DFT results

clean β-Ga2O3(010) surface, surface O atom (bonded to 4 Ga; 1.6 Å below the adsorbate-free surface's top heavy atom) beside reacted AsH3 (split into AsH2 (on Ga) and H (on O)), coverage = 0.73/nm2 by r2SCAN ΔSCF on r2SCAN+rVV10 geometries (remark: its lab check passed, but had no case like this; the surface is metastable, as it has a lower form; other products may be lower) → O 1s binding energy (referenced to the vacuum level of the adsorbate-free surface, calibrated to one measured line) 536.82 eV, O 1s BE shift from the substrate signal 0.48 eV, initial-state component of the O 1s binding energy shift with respect to the substrate line 0.75 eV, final-state term of ΔEB(O 1s) relative to the substrate peak -0.27 eV